Computed values

Q: What does r2SCAN-L give for ordered ScHf2.5Zr0.5N4 (I4/mmm) (-3% biaxial strain in the (110) plane, other dimensions held)?
A: The density of electronic states g(E) within roughly 0.4 eV on either side of the Fermi level is 0.272 states/eV per atom.

Q: What does DFT-PBEsol give for InSb (Pmna) (+3% uniaxial strain along [001])?
A: The density of electronic states g(E) within roughly 0.4 eV on either side of the Fermi level is 0.532 states/eV per atom and the longitudinal stress in uniaxial tension (+) or compression (−) is 2.094 GPa.

Q: What does DFT-PBEsol give for BiSb3Te6 (C2/m) (C2/m order with 47% unlike pairs)?
A: The density of electronic states g(E) within roughly 0.4 eV on either side of the Fermi level is 0.588 states/eV per atom and the relative energy E_rel (reference: Imm2 ordering) is 3.110 meV per atom.

Task: estimate the DFT-HSE06 result for TaNb2MoW12 (Fmmm) (at 16 GPa).
Answer: density of electronic states g(E) within roughly 0.4 eV on either side of the Fermi level 0.324 states/eV per atom

Task: estimate the DFT-PBEsol result for NaBa3Ta2O9 (P-3m1) (+5.4% shear strain between [1-100] and [11-20]).
Answer: density of electronic states g(E) within roughly 0.4 eV on either side of the Fermi level 0.646 states/eV per atom, E_strain 7.744 meV per atom and tangential stress 3.203 GPa

Q: What does optB88-vdW give for ordered Pt3Al0.5In0.5 (I4/mmm)?
A: The density of electronic states g(E) within roughly 0.4 eV on either side of the Fermi level is 0.639 states/eV per atom.

Q: What does DFT-r2SCAN give for TaGe2 (Pnma)?
A: The density of electronic states g(E) within roughly 0.4 eV on either side of the Fermi level is 0.433 states/eV per atom, the G_Hill is 103.2 GPa, the Young's modulus E in the Hill approximation is 253.0 GPa, the Poisson's ratio (Voigt–Reuss–Hill average) is 0.226, the polycrystalline longitudinal sound velocity is 5.213 km s⁻¹ and the speed of sound (shear waves, polycrystal) is 3.103 km s⁻¹.

Task: estimate the HSE06+D3(BJ) result for MoReS2Te2 (Cm) (+1.2% shear strain between [001] and [010]).
Answer: density of electronic states g(E) within roughly 0.4 eV on either side of the Fermi level 0.160 states/eV per atom

Task: estimate the DFT-PBEsol result for Ti2CrCN2 (Fmm2) (at 4 GPa).
Answer: density of electronic states g(E) within roughly 0.4 eV on either side of the Fermi level 0.346 states/eV per atom and maximum local spin moment 1.826 Bohr magnetons

Task: estimate the DFT-r2SCAN result for NpGe3 (P4/mmm).
Answer: density of electronic states g(E) within roughly 0.4 eV on either side of the Fermi level 0.651 states/eV per atom and maximum local spin moment 3.408 Bohr magnetons

Q: What does MS0 give for Ir3RuTe8 (R-3)?
A: The density of electronic states g(E) within roughly 0.4 eV on either side of the Fermi level is 0.614 states/eV per atom.

Q: What does DFT-r2SCAN give for Ti4Al2CN (P-31m) (at 20 GPa)?
A: The density of electronic states g(E) within roughly 0.4 eV on either side of the Fermi level is 0.384 states/eV per atom.